DFT results

crystal	symmetry	theory	elastic constant C$_{44}$ [GPa]	elastic constant C$_{55}$ [GPa]	elastic constant C$_{66}$ [GPa]
PbCrPa2O8	Cmmm	r²SCAN	37.4	64.7	23.4